First-principles data

r2SCAN+SOC run on Y4CuIn(010) slab in P21/m, No. 11, 13.9-Å-thick slab (remark: doubtful: it includes the strain energy of another functional's geometry) finished: surface energy per unit area = 1.15 J m⁻²
DFT (PBEsol) run on CaIn3Bi2(001) slab in C2/c, No. 15, 4.5-Å-thick slab finished: surface energy per unit area = 0.55 J m⁻²
DFT (PBEsol) run on Au4CuGa(100) slab in Cmmm, No. 65, 8.3-Å-thick slab finished: surface energy per unit area = 1.10 J m⁻²
hybrid DFT (HSE06) run on ScZrRuGa in P4mm, (110) surface, 9.2 Å film (remark: doubtful: it includes the strain energy of another functional's geometry) finished: surface energy per unit area = 1.85 J m⁻²
PET-MAD-S 1.6 (machine-learned potential) run on Ir2Si(100) slab in Pnma, No. 62, 5.3-Å-thick slab finished: surface energy per unit area = 2.44 J m⁻²
DFT (LDA) run on L12 NbRh3(111) slab, 4.4-Å-thick slab (remark: doubtful: it includes the strain energy of another functional's geometry) finished: surface energy per unit area = 2.67 J m⁻²
r2SCAN+SOC run on IrAu8(110) slab in I4/mmm, No. 139, 12.2-Å-thick slab (remark: doubtful: it includes the strain energy of another functional's geometry) finished: surface energy per unit area = 1.13 J m⁻²
r2SCAN+rVV10 run on LuCo2Ge2(100) slab in I4/mmm, No. 139, 5.8-Å-thick slab finished: surface energy per unit area = 2.31 J m⁻²
BLYP run on Cd5S2Se3(11-20) slab in R3m, No. 160, 8.5-Å-thick slab (remark: doubtful: it includes the strain energy of another functional's geometry) finished: surface energy per unit area = 0.20 J m⁻²
PET-OMat-S (machine-learned potential) run on Zr5RhZn4 in P4/mmm, (110) surface, 7.0 Å film finished: surface energy per unit area = 1.48 J m⁻²
DFT (PBEsol) run on NbRuGe(11-20) slab in P-6m2, No. 187, 4.2-Å-thick slab finished: surface energy per unit area = 2.28 J m⁻²
rigid-ion Morse (force field) run on BaSr2O3(100) slab in Immm, No. 71, 3.7-Å-thick slab finished: surface energy per unit area = 1.00 J m⁻²
hybrid DFT (HSE06) run on Zr3IrNi2Zn3(10-10) slab in P-62m, No. 189, 6.1-Å-thick slab (remark: doubtful: it includes the strain energy of another functional's geometry) finished: surface energy per unit area = 2.09 J m⁻²
TM run on TiW2NbO8 in Imm2, (010) surface, 10.3 Å film (remark: doubtful: it includes the strain energy of another functional's geometry) finished: surface energy per unit area = 1.32 J m⁻²
SevenNet-l3i5 (machine-learned potential) run on ZnAl(110) slab in P4/mmm, No. 123, 6.0-Å-thick slab finished: surface energy per unit area = 0.76 J m⁻²
DFT (r2SCAN) run on trirutile MgBi2O6(001) slab, 9.8-Å-thick slab finished: surface energy per unit area = 1.68 J m⁻²